At the PBEsol ΔSCF on r2SCAN geometries level, a complex of a carbon dopant on a nitrogen site and a carbon dopant on a nitrogen site in beta-silicon nitride (charge 0, on the N site with 3 Si at 1.73 Å, atom: C with 1 C at 1.70 Å and 3 Si at 1.88 Å, part of the defect) (remark: such values missed their lab check) shows a C 1s BE shift referenced to the carbon-on-silicon defect with charge 0 of -5.64 eV. According to r2SCAN, a complex of a germanium dopant on a silicon site and an oxygen dopant on a carbon site in 4H-silicon carbide (4H polytype, charge 0, on the Si site with 4 C at 1.89 to 1.90 Å and the C site with 4 Si at 1.89 Å) (remark: such values missed their lab check; the frozen core may make Si's shifts 10 to 20% too large) has an initial-state Si 2p core-level binding energy shift relative to the pristine crystal for an atom 2.2 Å from the defect center of 0.30 eV, an initial-state Si 2p core-level binding-energy shift relative to the perfect crystal, averaged over 2 atoms 2.3 Å from the defect center of 0.51 eV, an initial-state Si 2p core-level binding energy shift relative to the pristine crystal for an atom 3.1 Å from the defect center of 0.00 eV, an initial-state Si 2p core-level binding energy shift relative to the pristine crystal for an atom 3.5 Å from the defect center of -0.11 eV, an initial-state Si 2p core-level binding energy shift relative to the pristine crystal for an atom 4.2 Å from the defect center of 0.06 eV and an initial-state Si 2p core-level binding energy shift relative to the pristine crystal for an atom 4.8 Å from the defect center of 0.19 eV. According to r2SCAN on r2SCAN+rVV10 geometries, an O atom (in C9H17HfN2O3; bonded to 2 O) of the adsorbed product of the step O-Hf(C5H5)(NMe2)2* + O3 → O-Hf(C5H5)(NMe2)(NMeCH2-OOOH)* (earlier: HfCp(NMe2)3 binds at O-H and loses NMe2 as HNMe2) on α-cristobalite SiO2(101) with 4.9 single silanols per nm² (coverage 0.61 per nm²) (remark: the product may have lower forms) has a Bader effective charge of oxygen in the ground state of -0.07 e. At the CCSD(T)//ωB97X-D3(BJ) level, cleavage of the C2H5–F bond in gas-phase C2H5F (parent molecule: fluoroethane) (remark: not checked against measurements) shows a BDE at 0 K of 4.79 eV. At the LAK on r2SCAN geometries level, an O atom (bonded to 2 Ga and 1 Zn; 3.30 Å from the defect) at interstitial H (charge -1; as a hydroxyl; nearest metals Ga at 2.6 Å, Ga at 2.7 Å, Zn at 2.8 Å, In at 2.9 Å and In at 3.0 Å) in amorphous InGaZnO4 with a low mass density of 5.53 g cm⁻³ (remark: such values missed their lab check; a learned potential made the glass; metals trap two of the electrons, and in HSE06 such forms are almost never as stable as charge +1; includes a lasting rearrangement of the glass) shows a C_Q(¹⁷O) of 4.92 MHz. According to r2SCAN, a germanium dopant on a magnesium site in B1 magnesium oxide has a QTAIM charge of the Ge atom with the defect in the +2 charge state of 2.48 e and a QTAIM charge of the Ge atom with the defect in the 0 charge state of 1.22 e. At the RPBE + dilute-defect thermodynamics level, tetragonal vanadium trialuminide (Al3V) (I4/mmm, #139) (tetragonal D0_22, V excess of 0.2 at.%) (remark: the same calculation in r2SCAN missed its lab check on diffusion in compounds) shows an apparent activation energy for diffusion parallel to c by the Al vacancy mechanism at 300 °C, formation and migration energies combined of 2.42 eV. According to scalar-relativistic r2SCAN, the P–Ar pair (neutral atoms, isolated) (most stable electronic state found) has a highest occupied molecular orbital (HOMO) energy at r = 0.45 Å of -7.13 eV, a highest occupied molecular orbital (HOMO) energy at r = 0.5 Å of -6.06 eV, a highest occupied molecular orbital (HOMO) energy at r = 0.6 Å of -3.94 eV, a highest occupied molecular orbital (HOMO) energy at r = 0.7 Å of -2.50 eV, a highest occupied molecular orbital (HOMO) energy at r = 0.8 Å of -3.58 eV and a highest occupied molecular orbital (HOMO) energy at r = 0.9 Å of -2.52 eV. At the HSE06 level, an O vacancy with added H near the interface of amorphous Al2O3 on amorphous InGaZnO4 (0.7 Å into the amorphous InGaZnO4 from interface 2) (remark: one site in one model; a lower structure may be missing; the passivant doesn't stay bonded at the defect; an unsure charge correction; includes a wider rearrangement of the stack; not checked against measurements) shows an E_bind (> 0 if bound) relative to interstitial H 4.7 Å into amorphous InGaZnO4, E_F at VBM (a-InGaZnO4) of -0.17 eV, a H binding energy relative to interstitial H 4.7 Å into a-InGaZnO4, positive if bound, E_F at midgap of a-InGaZnO4 of -0.17 eV and a binding energy versus interstitial H 4.7 Å into amorphous InGaZnO4, positive if bound, n-type limit with E_F at the a-InGaZnO4 CBM of -0.17 eV. At the a collision-limit estimate on PBE0-D3(BJ) level, the gas-phase reaction [SrMe2]2 → 2 SrMe2 (remark: not checked against measurements) shows a log10 of the upper limit to the high-pressure-limit rate constant (s⁻¹) at 200 °C of -5.3, a log10 of the upper limit to the high-pressure-limit rate constant (s⁻¹) at 300 °C of -1.2 and a log10 of the upper limit to the high-pressure-limit rate constant (s⁻¹) at 400 °C of 1.7. At the r2SCAN + spin-orbit coupling level, cubic PbCdNa2 (F-43m, #216) (relaxed using the r2SCAN functional) shows a G/A (ballistic) across (001) of 0.104 ×10¹⁵ S/m², a G/A (ballistic) across (110) of 0.105 ×10¹⁵ S/m² and a G/A (ballistic) across (111) of 0.107 ×10¹⁵ S/m². At the ωB97M(2) with measured sublimation enthalpies level, the molybdenum growth reaction MoCl5(gas) + 5/6 B2H6(gas) → Mo(solid) + 5/3 BCl3(gas) + 5/2 H2(gas) (remark: the same calculation in ωB97M-V missed its lab check) shows a heat of reaction at 298 K (ΔH) of -3.01 eV. At the r2SCAN+rVV10//rev-vdW-DF2 level, the reaction SiCl* → Cl* + Si* on Rh(111) (remark: the same calculation in rev-vdW-DF2 missed its lab check; the slab's lower magnetic state isn't used) shows an activation energy from the adsorbed reactant of 0.81 eV. At the r2SCAN level, an O atom (bonded to 2 Ga and 1 Zn; 2.89 Å from the defect) at interstitial H (charge -1; as H on metal; nearest metals Ga at 1.6 Å, Ga at 2.1 Å, Ga at 2.9 Å, Zn at 3.1 Å and Zn at 3.2 Å) in amorphous gallium zinc oxide with an atomic Ga:Zn ratio of 2:1 (remark: such values missed their lab check; a learned potential made the glass; usually not the lowest form at this charge; includes a lasting rearrangement of the glass; the sign means little, as η is near 1) shows a C_Q(¹⁷O) of -4.20 MHz and a quadrupolar asymmetry of 0.96. At the scalar-relativistic CCSD(T) level, the Cu–As pair (neutral atoms, isolated) (lowest-lying state found, central collision (b = 0), energy in the centre-of-mass frame) (remark: not checked against measurements) shows a minimum approach distance at an energy of 1 eV of 1.710 Å, a minimum approach distance at an energy of 3 eV of 1.620 Å, a minimum approach distance at an energy of 10 eV of 1.446 Å, a minimum approach distance at an energy of 30 eV of 1.238 Å, a minimum approach distance at an energy of 100 eV of 0.996 Å and a minimum approach distance at an energy of 300 eV of 0.791 Å. According to RPBE on rescaled rev-vdW-DF2 geometries, Pt in place of one Si atom 4.4 Å below the Si-terminated tetragonal MoSi2(112) surface (remark: the same calculation in rev-vdW-DF2 missed its lab check on pure metals) has an E_f(Pt_Si) with respect to solid Pt and Si of 2.11 eV.